Compound  System  Functional  EA [eV]
PbSnO2  sheet  LDA  2.5